Calculated properties

Compound  Space group  Case  Method  Remark  Result
TlNaSe2  I-4m2  -  r2SCAN meta-GGA  doubtful  mean Fermi velocity 8.201 10⁵ m/s
CaAl2  P6/mmm  started as P-3m1  rSCAN  doubtful  mean Fermi velocity 8.136 10⁵ m/s
Cr2MnFe  P4/mmm  -  LAK  doubtful  mean Fermi velocity 2.291 10⁵ m/s
NiMnCoFe  Pmmm  lattice parameters set to FeCoPtNi values  RPBE  doubtful  mean Fermi velocity 2.735 10⁵ m/s
L12 TiPd3  Pm-3m  -  GGA-PBEsol  -  mean Fermi velocity 2.515 10⁵ m/s
L12 Ag3Au  Pm-3m  -  optB88-vdW  doubtful  mean Fermi velocity 10.36 10⁵ m/s
α-Ta2C  P-3m1  -1% (0001) biaxial strain  WC  doubtful  mean Fermi velocity 3.985 10⁵ m/s
SnGe  R-3m  -  GGA-PBE  doubtful  mean Fermi velocity 7.060 10⁵ m/s
IrPt2  Immm  -  GGA-PBE  -  mean Fermi velocity 3.561 10⁵ m/s
MnV  Pm-3m  sheared by +5.4% between the [001] and [110] axes  GGA-PBEsol  -  mean Fermi velocity 4.998 10⁵ m/s; energy relative to the unstrained cell 10.59 meV/atom; shear stress 5.313 GPa
B2 CuTi  Pm-3m  initially P4/mmm  GGA-PBE  -  mean Fermi velocity 3.009 10⁵ m/s; largest spin moment on one atom 0.500 μB; energy relative to the CuPt type structure -167.0 meV/atom
FeCo3  Pm-3m  -  GGA-PBE  doubtful  mean Fermi velocity 3.012 10⁵ m/s
Al2CuAg  P4mm  lattice parameters set to AgCuIn2 values  DFT-LDA  doubtful  mean Fermi velocity 9.183 10⁵ m/s
Au2NiAg  F-43m  -  GGA-PBE  -  mean Fermi velocity 5.422 10⁵ m/s
face-centered cubic Ag  -  -  PBEsol+SOC  -  mean Fermi velocity 13.83 10⁵ m/s
hcp Mg  P6_3/mmc  biaxially strained by -3.6% in the (11-20) plane, cell otherwise fixed  GGA-PBEsol  -  mean Fermi velocity 9.818 10⁵ m/s; energy relative to the unstrained cell 17.70 meV/atom; mean in-plane stress, positive in tension -3.783 GPa
AlRu  Pm-3m  lattice parameters set to NiAl values  GGA-PBEsol  doubtful  mean Fermi velocity 6.534 10⁵ m/s
Se  C2/m  1 GPa  PBE+D3  -  mean Fermi velocity 6.241 10⁵ m/s
Heusler FeCo2In  Fm-3m  -1.5% biaxial strain in the (001) plane  GGA-PBEsol  -  mean Fermi velocity 5.496 10⁵ m/s; largest spin moment on one atom 2.785 μB; energy relative to the unstrained cell 3.286 meV/atom; mean in-plane stress, positive in tension -2.515 GPa
MgTi  R-3m  -  DFT-LDA  -  mean Fermi velocity 2.928 10⁵ m/s
GaSrSi2  P4/mmm  0.5 GPa  MS2  doubtful  mean Fermi velocity 6.401 10⁵ m/s
BiSi3  Im-3m  -1% (001) biaxial strain  LDA (VWN)  doubtful  mean Fermi velocity 8.901 10⁵ m/s
GaSi2  P-3m1  -  GGA-PBEsol  -  mean Fermi velocity 12.66 10⁵ m/s
δ′-NbN  P6_3/mmc  -  r2SCAN meta-GGA  doubtful  mean Fermi velocity 4.554 10⁵ m/s